formula	system	functional	remark	result
Mg and V co-doped wurtzite AlN (33.3% and 16.7% of cation sites, respectively)	single-domain, fully relaxed Al$_{24}$Mg$_{16}$V$_{8}$N$_{48}$ supercell, one special quasi-random structure	r2SCAN+rVV10	this method missed its lab check	piezoelectric strain coefficient d$_{31}$ -5.8 pm/V; piezoelectric strain coefficient d$_{15}$ -1.8 pm/V
gaseous Hf(SH)	name: (sulfanyl)hafnium	PBE0-D3(BJ)//ωB97X-D3(BJ)	not checked against measurements	anion VDE (rearranged anion structure) 1.75 eV